Computed values

| compound | symmetry | case | theory | result |
|---|---|---|---|---|
| Zr3AlC | Cmcm | - | PET-OMat-S (machine-learned potential) | formation energy per atom -0.63 eV atom⁻¹ |
| HfPt6Cu | P4/mmm | Mn atom occupying a Cu lattice site (Mn_Cu), 1 in 4 | r²SCAN | density of states within about 0.4 eV of the Fermi energy 0.723 states/eV per atom; near-E_F spin polarization 2.85 %; largest local magnetic moment (spin contribution) 4.236 μ_B |